Ba3SrS2H4 (space group Cm); DFT (PBEsol) (remark: doubtful); electron band mass 0.67 m_e
ScTiSi (space group P4/nmm), (001) slab, thickness t = 7.2 Å; DFT (r2SCAN); average nearest-neighbor distance 2.738 angstrom; z_max − z_min of the slab's atomic positions 4.844 angstrom; shortest interatomic distance 2.707 angstrom
Y3Rh (space group Pnma), (100) slab, thickness t = 10.6 Å; DFT (PBEsol); specific surface energy 1.32 J/m²
CrAu12Ag3 (space group P4/mmm), Cu_{Ag} defect (site 2 of 2), 1 out of 6; DFT (r2SCAN); density of states N(E) averaged over approximately E_F ± 0.4 eV 0.316 states/eV per atom; spin polarization near the Fermi level 5.31 %; net spin magnetisation per cell 8.875 Bohr magnetons; maximum atom-resolved spin moment 4.000 Bohr magnetons
MnCo5Ga4 (space group P4/mmm); r2SCAN+rVV10 (remark: doubtful); density of states N(E) averaged over approximately E_F ± 0.2 eV 0.358 states/eV per atom; spin polarization near the Fermi level 13.10 %; maximum atom-resolved spin moment 3.352 Bohr magnetons
Ta3Cr, slab model of the (110) surface, approximately 9 Å thick; DFT (PBEsol); lattice constant a 4.452 angstrom; lattice parameter b 6.476 angstrom; average nearest-neighbor distance 2.605 angstrom; geometric thickness (center to center of the outermost atoms) 6.547 angstrom
TiPd5Cu2 (space group I4/mmm), (100) slab, thickness t = 3.9 Å; DFT (r2SCAN); average nearest-neighbor distance 2.512 angstrom; z_max − z_min of the slab's atomic positions 2.905 angstrom; shortest interatomic distance 2.441 angstrom
TaMo3C2N2 (space group P-6m2), (11-20) surface, 7.2 Å film; hybrid DFT (HSE06); density of states N(E) averaged over approximately E_F ± 0.2 eV 0.312 states/eV per atom